Task: estimate the r²SCAN result for SnPd₃La₄ in Pmm2, no. 25.
Answer: absorption of a small sphere in water (400 to 700 nm) 19 μm²/μm³ and absorption of a small sphere in water (700 to 1350 nm) 6.0 μm²/μm³

Q: What does r²SCAN give for CuVS2 in R3m?
A: The energy above hull is 104 meV/atom, the cohesive energy is 4.44 eV/atom and the density is 4.82 g/cm³.

Task: estimate the r²SCAN result for Au₂IrCa₅ in Pbam, no. 55.
Answer: formation energy -0.58 eV/atom

Task: estimate the r²SCAN result for TaReSi in Ima2.
Answer: shear modulus 124 GPa, Young's modulus 324 GPa, Poisson ratio 0.30, density 14.7 g/cm³, hydrostatic bulk modulus 271 GPa and universal anisotropy index 0.70

Q: What does r²SCAN give for RuBi₃O₇ in C222₁, no. 20?
A: The density is 8.90 g/cm³.

Q: What does HSE06 give for Rb₂ClF₆ in I4/mmm, no. 139?
A: The sizes of the largest moments within atomic spheres (F) is 0.30 μB and the sizes of the largest moments within atomic spheres (Cl) is 0.24 μB.

Task: estimate the r²SCAN result for Ca2Cu7Zn in P-4m2.
Answer: reflectance (450 nm) 59 %, reflectance (550 nm) 70 %, reflectance (633 nm) 79 % and reflectance (650 nm) 80 %

Q: What does r²SCAN give for Am₂GeMoO₈ in I4̄, no. 82?
A: The mean Bader basin volume (Am) is 16.5 Å³, the mean Bader basin volume (Ge) is 7.4 Å³, the mean Bader basin volume (Mo) is 9.6 Å³ and the mean Bader basin volume (O) is 12.9 Å³.